Calculated properties

ωB97M-V/SMD//B3LYP-D4 with no outer waters predicts that [Al(C₆H₆NO₆)(H₂O)₂](aq) (octahedral, singlet, ligand bound by 1 amine N and 3 carboxyl O; ligand, in any protonation state: nitrilotriacetate) has a lowest Al–O(carboxyl) Wiberg bond index of 0.42, a highest Al–O(carboxyl) Wiberg bond order of 0.43, a WBI of the Al–N bond to the ligand's amino group of 0.29, a minimum aluminum–water Wiberg bond index of 0.34 and an Al–H₂O Wiberg bond order (highest value) of 0.37.

ωB97M-V/SMD//B3LYP-D4 with no outer waters gives aqueous-phase [Al(C₆H₆O₇)(H₂O)₃]+ (octahedral, singlet, ligand bound by 1 alcohol OH and 2 carboxyl O, protonated at carboxyl O and coordinated alcohol O; ligand, in any protonation state: citrate) a lowest Al–O(carboxyl) Wiberg bond index of 0.42, a highest Al–O(carboxyl) Wiberg bond order of 0.45, a Wiberg bond order from Al to the ligand's alcohol OH of 0.33, a minimum aluminum–water Wiberg bond index of 0.35 and an Al–H₂O Wiberg bond order (highest value) of 0.37.